When a sheet of WMoSe4 is calculated with PBE0@PBE, the VBM depth below vacuum is 5.78 eV.
When an isolated sheet of WS2 (uniaxially strained in-plane by +1%, normal to a shortest lattice vector) is calculated with PBE, the VBM depth below vacuum is 5.70 eV.